{"compound": "TiSi", "space_group": "Pnma", "system": "dissolved Ni, rich limits set by the pure elements or spontaneous vacancies, ignoring other compounds", "method": "RPBE on r2SCAN geometries", "remark": "the same calculation in r2SCAN missed its lab check; this route is in doubt", "activation energy for Si-vacancy-mediated diffusion at equilibrium under Ti-rich conditions, referenced to the most stable site [eV]": 3.63, "Si-rich equilibrium activation enthalpy of diffusion via V_Si, with its most stable site as the zero of energy [eV]": 5.18}